Computed values

Formula; Space group; Method; Volume [Å³/atom]
LaLuO3; P3m1; DFT-PBE; 14.9